First-principles data

1. MnFe4 (Fmmm), (001) surface, 9.9 Å film: MACE-MPA-0 (machine-learned potential) surface energy per unit area 2.2 J/m²
2. InAlBP3 (P3m1), (11-20) surface, 9.3 Å slab: r²SCAN+D4 (remark: doubtful: it includes the strain energy of another functional's geometry) surface energy per unit area 0.5 J/m²
3. BiInS3 (Pnma), (001) surface, 13.0 Å slab: r²SCAN+SOC surface energy per unit area 0.1 J/m²
4. SrPd4Bi2 (P42/mnm), (001) surface, 10.9 Å slab: DFT-PBEsol surface energy per unit area 1.1 J/m²
5. SrO (P63/mmc), (10-11) surface, 9.0 Å slab: PET-OMAD-S (machine-learned potential) surface energy per unit area 1.0 J/m²
6. GaAl2As2Sb (Imm2), (010) surface, 18.5 Å slab: DFT-r2SCAN surface energy per unit area 0.9 J/m²
7. ZrWCoSi2 (I-4m2), (100) surface, 3.7 Å slab: BLYP (remark: doubtful: it includes the strain energy of another functional's geometry) surface energy per unit area 1.4 J/m²
8. PbSn5Te6 (C2/m), (010) surface, 20.1 Å slab: HSEsol (remark: doubtful: it includes the strain energy of another functional's geometry) surface energy per unit area 0.4 J/m²
9. KP (P212121), (100) surface, 12.0 Å slab: DFT-r2SCAN surface energy per unit area 0.4 J/m²
10. Ca3MnGa3Ge2 (P-62m), (10-10) surface, 12.0 Å film: MACE-MPA-0 (machine-learned potential) surface energy per unit area 0.8 J/m²
11. Ta2Pd (Fmmm), (110) surface, 13.8 Å slab: MS0 (remark: doubtful: it includes the strain energy of another functional's geometry) surface energy per unit area 2.6 J/m²
12. TaAu5 (P4/mmm), (110) surface, 4.1 Å slab: DFT-PBEsol surface energy per unit area 1.5 J/m²